Within r²SCAN, Os4Ir (space group R3m) is found to have a shear modulus of 267 GPa and a Young's modulus of elasticity of 661 GPa. lithium magnesium osmium oxide (Li3Mg2OsO6) (space group Fddd, no. 70) was studied in r²SCAN, where its ΔHf equals -2.21 eV/atom. Li6Sb4S9 (space group C2/m, no. 12) was studied in r²SCAN, where its volume equals 22.1 Å3/atom. Within r²SCAN, zinc nickel scandium oxide (Zn2Ni3ScO8) (space group R-3m, no. 166) is found to have a magnetization M of 0.21 μB/atom. Within r²SCAN, Pt3Au (space group R-3m) is found to have a ΔHf of 0.03 eV/atom. Within HSE, yttrium actinium sulfide (YAcS3) (space group Pnma, no. 62) is found to have a calculated E_gap of 1.91 eV. Within r²SCAN, lanthanum nickel germanide (LaNi5Ge3) (space group Cmcm, no. 63) is found to have a magnetization M of 0.00 μB/atom. Cs2AlH2(BH4) (space group Cmcm, no. 63) (gap: HSE06, wavelength: 589, thickness: 500) was studied in r2SCAN with independent particles and HSE06's gap, at long wavelengths, where its n(0) (IPA) equals 1.92 and its independent-particle birefringence Δn in the long-wavelength limit equals 0.505. TiCl3 (titanium(III) chloride) (space group P-31c, no. 163) was studied in r2SCAN+rVV10, where its ΔHf equals -1.98 eV/atom. As measured, TiCl3 (phase not stated) has a formation enthalpy of -165 kcal/mol (298 K). Within r²SCAN, AgF3 (silver trifluoride) (space group R-3c, no. 167) is found to have a D_calc of 4.51 g/cm^3 and a decomposition energy ΔEd (compound minus competing phases) of -40 meV atom⁻¹. Within GGA-PBE, AgTaF6 (silver hexafluorotantalate) (space group P42/mcm, no. 132) is found to have a D_calc of 5.23 g/cm^3, a decomposition energy ΔEd (compound minus competing phases) of -69 meV atom⁻¹ and a crystal binding energy relative to isolated atoms of 4.93 eV/atom. ScB2C (space group Pbam, no. 55) was studied in GGA-PBE, where its ΔHf equals -0.58 eV/atom. NbGa2 (space group Cmcm) was studied in r²SCAN, where its volume equals 16.2 Å3/atom. potassium lead fluoride (KPb5F11) (space group Amm2, no. 38) was studied in r²SCAN, where its volume equals 17.3 Å3/atom. Within r²SCAN, the Zr-Mn-Co-Ga compound Zr2MnCo2Ga (space group R-3m, no. 166) is found to have a D_calc of 7.72 g/cm^3, a decomposition energy ΔEd (compound minus competing phases) of 111 meV atom⁻¹, a crystal binding energy relative to isolated atoms of 4.80 eV/atom and a density of states at the Fermi energy of 0.75 per eV per atom. Within r2SCAN+rVV10, europium copper fluoride (EuCu2F8) (space group I422, no. 97) is found to have a maximum on-site magnetic moment of 5.95 Bohr magnetons, a saturation magnetization of 0.56 T, a spin polarization ratio at the Fermi energy (absolute value) of 100 % and an energy by which FM order is favored over the best competing order of 10 meV per magnetic atom. calcium tin fluoride (CaSnF6) (space group Fm-3m, no. 225) was studied in GGA-PBE, where its magnetization M equals 0.00 μB/atom. Within r²SCAN, La2SbI2 (space group P-3m1, no. 164) is found to have a ΔHf of -1.67 eV/atom. Within r²SCAN, calcium aluminum selenide (CaAl2Se4) (space group Cccm, no. 66) is found to have a volume of 25.4 Å3/atom. Within r2SCAN+U, FeNbCl6 (space group P-1) is found to have a volume of 23.2 Å3/atom. Within r²SCAN, the Ce-Pt-Al compound CePt2Al2 (space group P4/nmm, no. 129) is found to have a ΔHf of -1.17 eV/atom. scandium copper silicide (Sc2Cu3Si) (space group P63/mmc, no. 194) was studied in r²SCAN, where its magnetization M equals 0.00 μB/atom. Within r²SCAN, the Th-Pt-In compound Th2Pt2In (space group Immm, no. 71) is found to have a magnetization M of 0.00 μB/atom. NbPS (space group Immm, no. 71) was studied in GGA-PBE, where its ΔHf equals -0.85 eV/atom.